Computed values

formula  symmetry  method  calculated smallest direct gap [eV]
LuTaO4  Cmc21  PBEsol  3.790